* orthorhombic CdCu<sub>2</sub>Se<sub>2</sub>SnTe<sub>2</sub> (space group Fmm2, #42): r2SCAN+rVV10 bulk modulus 57 GPa